Simulation summary

[r²SCAN] LiGeTe2 (P-1), (1 0 0) facet: VBM depth below vacuum = 4.68 eV
[r²SCAN] La2ThSe5 (Pnma), (0 0 1) facet: VBM depth below vacuum = 5.89 eV